Calculated properties

Within DFT (r2SCAN), Ti2Fe2Co7Au (space group No. 1) (middle one of the dopant pairs) (remark: doubtful) is found to have a density of states within about 0.4 eV of the Fermi energy of 0.889 states/eV per atom, a spin polarization near E_F of -49.39 %, a total magnetic moment per cell of 31.14 Bohr magnetons, a maximum site-projected spin moment of 3.178 Bohr magnetons and a pair interaction energy E_int (negative values indicate attraction) of -0.651 eV.

A neutral Ga vacancy (site 3 of 3) in Sr2Pd3AuGa4 (space group P-4m2) (30-atom cell, from the pure elements) was studied in PET-MAD-S 1.6 (machine-learned potential), where its ΔE_f equals 1.29 eV.

Within hybrid DFT (HSE06), a neutral sulfur vacancy defect (VS) (site 1 of 2) in Cd2OS (space group No. 8) (32-atom supercell, referenced to the pure elements) is found to have a ΔE_f of 2.39 eV.

Within DFT (PBEsol), a (110) surface slab of Zr2AsN (around 8 Å thick, {100} surface in the parent cubic setting, substitutional C on the outermost As sites) (remark: doubtful) is found to have a density of states within about 0.2 eV of the Fermi energy of 0.331 states/eV per atom.